{"formula": "ordered CuAl0.5Ga0.5O2", "sg": "P-3m1", "xc": "PBE+U", "effective mass of electrons [m₀]": 0.44}
{"formula": "alpha-Si3N4", "case": "under biaxial strain of +0.5% in the (0001) plane", "experiment": "Si3N4 (amorphous): electron mass = 0.5 m_e (film, approximate value)", "xc": "DFT-PBE", "effective mass of electrons [m₀]": 0.72}
{"formula": "ordered In0.2Ga0.4Al0.4Sb", "sg": "Cm", "xc": "DFT-r2SCAN", "effective mass of electrons [m₀]": 0.05}
{"formula": "ordered Ga0.5Al0.5P", "sg": "R3m", "xc": "DFT-PBEsol", "effective mass of electrons [m₀]": 0.31}
{"formula": "ordered Mg0.4Zn0.6O", "sg": "Imm2", "xc": "mBJ", "effective mass of electrons [m₀]": 0.40}
{"formula": "Sr2TiMnO6 (strontium titanium manganese oxide)", "sg": "Fm-3m", "xc": "DFT-PBE", "remark": "doubtful", "effective mass of electrons [m₀]": 0.54}
{"formula": "KO3Cl", "sg": "Pnma", "case": "+6.75% shear, axes [001] and [100]", "xc": "DFT-PBE", "effective mass of electrons [m₀]": 3.93}
{"formula": "Ga5AlN6", "sg": "R3", "xc": "PBE+D3", "effective mass of electrons [m₀]": 0.19}